Computed values

compound  symmetry  case  method  remark  result
ordered WAl₀.₅In₀.₅Se₄  Cm  -  DFT-r2SCAN  doubtful: two programs disagree under PBEsol  RI at 589 nm 2.838
ordered Mg₀.₅Zn₀.₅Se  P6̄m2  +3% strain along the [0001] axis, no transverse cell relaxation  DFT-PBEsol  -  lowest optical-branch frequency at the BZ center (negative for an imaginary mode) -123.8 cm^-1